Simulation summary

Crystal & Space group & Method & ρ_calc [g/cc] & Nearest-neighbor distance averaged over all atoms [Å] & a [Å] & Cell length c [Å] & Average distance from the Sc site to its 4 nearest neighbors [Å] \\
\hline
trigonal AlSc5N6 & P31m & PBE & 3.565 & 2.062 & 6.326 & 4.512 & 2.159 \\